Simulation summary

formula & symmetry & theory & remark & result \\
\hline
Fe$_4$ZrHf$_2$Si$_4$ & Immm, orthorhombic & r²SCAN & - & K$_0$ 154 GPa \\
SnU$_3$Rb$_4$S$_{12}$ & Im-3m, cubic & r²SCAN+rVV10 & - & Rb 4p PDOS per atom integrated over occupied states 6.0; centre of gravity of the occupied Rb 4p states with respect to the top of the valence band -10.37 eV; U 6d PDOS per atom integrated over occupied states 3.0; U 5f PDOS per atom integrated over occupied states 2.8; centre of gravity of the occupied U 5f states with respect to the top of the valence band -1.73 eV; Sn 5s PDOS per atom integrated over occupied states 1.6 \\
Al$_4$FeO$_7$ & Cmcm, orthorhombic & r²SCAN+U & elastically unstable & C$_{11}$ 253 GPa; C$_{12}$ 113 GPa; C$_{13}$ 102 GPa; C$_{22}$ 179 GPa; C$_{23}$ 75.2 GPa; C$_{33}$ 267 GPa \\
Y4CTeSe2 & P2/m & r²SCAN & - & average interband ε₂ between 800 and 2500 nm 10 \\
K2Ca2BiP & P4mm & r²SCAN+SOC & - & SOC-induced valence-band spin splitting 0.00 meV; spin splitting of the conduction band 0.00 meV; spin-splitting parameter α of the conduction band 0.23 eV Å \\
Pt$_6$SrNaB$_2$ & P6/mmm, hexagonal & r²SCAN & - & bandgap calculated with spin–orbit coupling (SOC) 0.00 eV \\
Sn$_2$Li$_4$Na$_3$ & P-3m1, trigonal & r²SCAN & - & mean atomic volume 21.9 Å^3/atom \\
Lu2CI2 & R-3m & r²SCAN+rVV10 & - & minimum lutetium–carbon bond distance d$_{min}$ 2.51 Å; minimum lutetium–iodine bond distance d$_{min}$ 3.03 Å \\
Fe$_6$MgY$_{12}$ & Im-3, cubic & r²SCAN & - & mean atomic volume 25.5 Å^3/atom \\
U$_2$CrS$_6$ & P2$_1$/c, monoclinic & r²SCAN & - & μ_Cr 2.56 μ_B; μ_U 1.69 μ_B \\
TaNaCs$_2$Se$_4$ & Fddd, orthorhombic & r²SCAN+rVV10 & - & mean atomic volume 37.4 Å^3/atom \\
ordered VTe$_{1.5}$Se$_{0.5}$ & C2/m, monoclinic & r²SCAN+rVV10 & - & formation energy per atom -0.57 eV/atom \\
AuBa$_8$P$_5$ & I-4, tetragonal & r²SCAN+SOC & - & SOC-induced valence-band spin splitting 18 meV; spin splitting of the conduction band 90 meV \\
apatite-type Mn$_3$Ba$_5$O$_{12}$F & - & r²SCAN+U & - & conduction-band effective mass 15.00 m_e \\
VLiF$_6$ & C2/m, monoclinic & r²SCAN & - & electron effective mass m$_e$* along the b direction 11 m_e; conduction-band effective mass at 19° from the c axis 11 m_e; electron effective mass m* along a direction tilted 19° from the reciprocal axis a* 15 m_e \\
KCrP2O5S2 & C2 & r²SCAN & - & K 3p PDOS per atom integrated over occupied states 6.0; centre of gravity of the occupied K 3p states with respect to the top of the valence band -12.18 eV; Cr 3d PDOS per atom integrated over occupied states 4.2; centre of gravity of the occupied Cr 3d states with respect to the top of the valence band -1.73 eV; P 3p PDOS per atom integrated over occupied states 1.2; centre of gravity of the occupied P 3p states with respect to the top of the valence band -6.03 eV \\
ThRbSe$_2$F & P2$_1$/m, monoclinic & r²SCAN+rVV10 & - & electron effective mass m$_e$* along the b direction 0.66 m_e; c-axis electron effective mass 1.1 m_e \\
Cs2Cu3IrF12 & R-3m & r²SCAN & - & m* of holes parallel to the (001) plane 20 m_e; hole effective mass along the c axis 4.7 m_e \\
C$_2$H$_{16}$N$_2$Na$_4$O$_{16}$P$_4$Zn & P-1, triclinic & r²SCAN+rVV10 & - & hole effective mass along a direction 2° from [1−10] 7.8 m_e; hole effective mass along a direction 5° from [110] 13 m_e \\
Ga$_3$PtSr$_2$ & P6$_3$/mmc, hexagonal & r²SCAN & - & free-carrier plasma frequency 3.61 eV; RMS Fermi velocity 5.90 ×10⁵ m/s; product of electrical resistivity ρ and carrier mean free path λ 23.0 ×10⁻¹⁶ Ω m²; smallest principal plasma frequency 3.11 eV; maximum Drude plasma frequency 3.84 eV; ρ$_{0λ}$ along the best axis 20.8 ×10⁻¹⁶ Ω m² \\
PdAc$_3$O$_6$ & P-1, triclinic & r²SCAN & - & effective mass m$_n$* for electrons 7° away from [110] 5.7 m_e; effective mass m$_n$* for electrons 26° away from [1−10] 7.0 m_e \\
elpasolite BiKCs$_2$F$_6$ & - & r²SCAN & - & splitting of the top two valence bands 2.06 eV \\
BiMg$_2$CaP & P3m1, trigonal & r²SCAN+rVV10 & - & mean atomic volume 25.4 Å^3/atom \\
Pd$_4$Y$_3$Ca & P4/mmm, tetragonal & r²SCAN & - & C$_{11}$ 129 GPa; C$_{12}$ 66.0 GPa; C$_{13}$ 61.3 GPa; C$_{33}$ 130 GPa; C$_{44}$ 29.4 GPa; C$_{66}$ 36.5 GPa \\
TaTi$_4$Hf$_3$N$_8$ & R-3m, rhombohedral & r²SCAN & - & average Bader volume of Hf 10.5 Å3; average Bader volume of Ti 8.2 Å3; average Bader volume of Ta 11.1 Å3; average Bader volume of N 11.5 Å3 \\
CoLaAsO$_6$ & C2, monoclinic & r²SCAN+U & - & average Bader volume of La 18.9 Å3; average Bader volume of Co 6.7 Å3; average Bader volume of As 5.8 Å3; average Bader volume of O 12.8 Å3 \\
TiNp$_2$Rb$_2$S$_6$ & C2/m, monoclinic & r²SCAN+rVV10 & - & minimum titanium–sulfur bond distance d$_{min}$ 2.50 Å; minimum neptunium–sulfur bond distance d$_{min}$ 2.76 Å; minimum rubidium–sulfur bond distance d$_{min}$ 3.28 Å \\
Ir$_3$Rh$_4$Fe$_2$ & C2/m, monoclinic & r²SCAN & - & volume dependence of the magnetic moment, ∂ln m/∂ln V 0.71; bulk modulus (K) 276 GPa \\
MoCrNa$_2$O$_4$ & P2/m, monoclinic & r²SCAN+U shifted to the HSE06 gap & - & refractive index at 589 nm normal to the ab plane 1.99; a-axis refractive index at 589 nm 2.22; real part of the refractive index for E ∥ b at 589 nm 2.24 \\
Mg$_7$Ca$_6$ & R-3m, rhombohedral & r²SCAN & - & ratio of absorption cross-section to particle volume for a small sphere suspended in water at wavelengths of 400 to 700 nm 44 μm²/μm³; ratio of absorption cross-section to particle volume for a small sphere suspended in water at wavelengths of 700 to 1350 nm 2.5 μm²/μm³ \\
Sc$_2$YAs$_3$ & P-3m1, trigonal & r²SCAN & - & mean atomic volume 21.9 Å^3/atom \\
V$_2$LuK$_2$RbO$_8$ & P-3m1, trigonal & HSE06 & - & calculated direct gap E$_g$^dir 5.12 eV; bandgap calculated with spin–orbit coupling (SOC) 4.96 eV \\